Task: estimate the DFT-r2SCAN result for Pd2AgGa in P4/mmm.
Answer: energy of formation -0.45 eV/atom

Q: What does the learned potential PET-OMat (on structures that it relaxed and DFT didn't) give for lithium iron dioxide in No. 122 (ion: Li, by: vacancy)?
A: The migration barrier for Li by vacancies, by a learned potential is 0.83 eV and the migration barrier for Li by vacancies in all three directions, by a learned potential is 0.83 eV.